Calculated properties

## tantalum at the Σ19 (116)[1-10] symmetric tilt boundary of body-centered cubic Mo, one segregated atom for every 0.61 nm² of boundary
RPBE results
remark: the same calculation in r2SCAN missed its lab check
solute segregation energy to the lowest-energy site from a substitutional site in bulk Mo (negative if bound): -0.20 eV

## Si at the coincidence interface of Mo(110) with Ti(0001), one solute atom per 1.05 nm², matched at 15:14 surface cells, rotated by 0.4°, Ti strained by 1.4% and -0.6%
GGA-PBEsol results
remark: not checked against measurements; an idealized interface, with no sites tried inside the Ti; the partner has distorted
solute segregation energy to the lowest-energy site from a substitutional site in bulk Mo (negative if bound): -1.46 eV

## Ta at the Mo(110)/N-terminated wurtzite AlN(000-1) coincidence interface, substitution at the most compressed Mo site, coverage one solute per 0.84 nm², 6 and 5 surface cells matched, relative rotation 19.5°, AlN strained 1.4% and -0.6%
r2SCAN meta-GGA results
remark: not checked against measurements; an idealized interface, with no sites tried inside the AlN
segregation energy relative to a substitutional site in bulk Mo (negative = favorable segregation): 0.01 eV

## P segregant at the O-terminated Mo(110)/SiO2(0001) coincidence interface (SiO2 as α-quartz), solute on the most open Mo site, one per 1.19 nm², 17:6 cell match, 4.7° rotation, SiO2 strain -0.9% and -4.3%
r2SCAN meta-GGA results
remark: not checked against measurements; an idealized interface, with no sites tried inside the SiO2; the partner has distorted
segregation energy relative to a substitutional site in bulk Mo (negative = favorable segregation): -0.07 eV